Calculated properties

RPBE at r²SCAN's lattice gives a B-for-Si substitution (B_Si) in beta-Si3N4 (P6_3/m, No. 176) (charge -1, Cs symmetry, local vibrational mode: the 2nd highest of 3, mostly of atoms other than the defect's B, in a phonon gap) (remark: its lab check passed, but had no case like this) a harmonic wavenumber of 797 cm⁻¹.
rev-vdW-DF2 gives the band of the Si-H stretch of SiH bonded to three Si (one mode per cell) at the reacting site after the step SiH2* → SiH* + H* (bridging neighbouring atoms of two dimers in one row (Si and Ge)) on otherwise uncovered (001) face of silicon in its 2×1 reconstruction (slab model with a cell area of 2.4 nm²) (remark: the product may have lower forms) a harmonic wavenumber of 2080 cm⁻¹.
PBEsol at r²SCAN's lattice predicts that the H-Si pair (H_i–Si_Hf) in m-HfO2 (charge +1, C1 symmetry, local vibrational mode: the 3rd highest of 6, mainly a stretch of O-Si) (remark: its lab check passed, but had no case like this) has a harmonic wavenumber of 921 cm⁻¹.
GGA-PBEsol gives the band of the Si-C stretch of CH3 bonded to Si (mixed with the motion of the slab's own bonds; 4 modes per cell) on amorphous SiO2 with 4.1 Si-CH3 per nm² (slab model with a cell area of 1.5 nm²) (remark: such values missed their lab check in r2SCAN+rVV10; one small patch, and a learned potential made the glass; less sure, as it couples to atoms that were held) a harmonic vibrational frequency (intensity-weighted average) of 757 cm⁻¹.
GGA-PBEsol gives the H-H pair (H_i–H_i) in Ge (at the measured lattice, charge 0, Cs symmetry, local vibrational mode: the highest of 4, mainly a stretch of H-H) (remark: the cell may be too small) a harmonic frequency calculated in the 64-atom host supercell with one k-point of 3687 cm⁻¹.
GGA-PBEsol gives the band of the O-H stretch of OH bonded to two Al (mixed with the O-H stretch of weakly hydrogen-bonded OH bonded to two Al; one mode per cell) at the reacting site after the step O-H* + SiH2Cl2 → O-SiH2Cl* + HCl on hydroxylated α-Al2O3(0001), with 15.3 bridging OH per nm² (1.4 nm² cell) (remark: such values missed their lab check in r2SCAN+rVV10; the product may have lower forms) a harmonic wavenumber of 3621 cm⁻¹.
r²SCAN predicts that the C-C pair (C_i–C_i) in 4H-SiC (4H polytype, charge 0, Cs symmetry, local vibrational mode: the 5th highest of 7) (remark: may lie within the host's longitudinal optical band) has a harmonic wavenumber of 974 cm⁻¹ and a harmonic wavenumber for ¹²C → ¹³C isotopic substitution at both C sites of the defect of 970 cm⁻¹.
ωB97X-D3(BJ) predicts that gaseous ScCl2⁺ (singlet, cation of: scandium dichloride) has a harmonic vibrational frequency of mode 1 of 3 (ascending order) of 103 cm⁻¹, a harmonic vibrational frequency of mode 2 of 3 (ascending order) of 495 cm⁻¹ and a harmonic vibrational frequency of mode 3 of 3 (ascending order) of 553 cm⁻¹.
r²SCAN+rVV10 gives the band of the symmetric N-C stretch of CH3 bonded to N (mixed with the rock of CH3 bonded to N; 3 modes per cell) at the reacting site after the step Si-H* + Hf(NMe2)4 → Si-Hf(NMe2)3* + HNMe2 on H-passivated Si0.5Ge0.5(100)-2×1 surface with one H atom per dimer atom (slab model with a cell area of 1.2 nm²) (remark: one random arrangement of the alloy; the product may have lower forms) a harmonic vibrational frequency (intensity-weighted average) of 959 cm⁻¹ and a harmonic frequency of the deuterated isotopologue (D replacing H) of 831 cm⁻¹.
r²SCAN predicts that the H-H pair (H_i–H_i) in GaAs (charge 0, Cs but nearly D2d symmetry, local vibrational mode: the 2nd highest of 4, mainly a rattling of the whole H2 molecule) has a harmonic wavenumber of 712 cm⁻¹, a harmonic frequency calculated in the 64-atom host supercell with one k-point of 712 cm⁻¹ and a wavenumber ν̃ in the harmonic approximation for ²H on both H sites of the defect of 506 cm⁻¹.
ωB97X-D3(BJ) predicts that gaseous Ti(NH2)⁺ (triplet, cation of: amidotitanium) has a harmonic vibrational frequency of mode 1 of 6 (ascending order) of 526 cm⁻¹, a harmonic vibrational frequency of mode 2 of 6 (ascending order) of 644 cm⁻¹, a harmonic vibrational frequency of mode 3 of 6 (ascending order) of 736 cm⁻¹, a harmonic vibrational frequency of mode 4 of 6 (ascending order) of 1589 cm⁻¹, a harmonic vibrational frequency of mode 5 of 6 (ascending order) of 3516 cm⁻¹ and a harmonic vibrational frequency of mode 6 of 6 (ascending order) of 3592 cm⁻¹.
ωB97X-D3(BJ) gives gaseous GaBr2I⁻ (doublet, anion of: dibromoiodogallium) a harmonic vibrational frequency of mode 1 of 6 (ascending order) of 58 cm⁻¹, a harmonic vibrational frequency of mode 2 of 6 (ascending order) of 65 cm⁻¹, a harmonic vibrational frequency of mode 3 of 6 (ascending order) of 91 cm⁻¹, a harmonic vibrational frequency of mode 4 of 6 (ascending order) of 200 cm⁻¹, a harmonic vibrational frequency of mode 5 of 6 (ascending order) of 244 cm⁻¹ and a harmonic vibrational frequency of mode 6 of 6 (ascending order) of 256 cm⁻¹.
r²SCAN predicts that the H-C pair (H_i–C_P) in InP (charge 0, C3v symmetry, local vibrational mode: the 2nd highest of 4, a bend or wag of H across its bond to C, 2-fold degenerate) has a harmonic wavenumber of 684 cm⁻¹, a harmonic frequency calculated in the 64-atom host supercell with one k-point of 680 cm⁻¹ and a harmonic frequency with ¹³C substituted for ¹²C at the defect C atom of 678 cm⁻¹.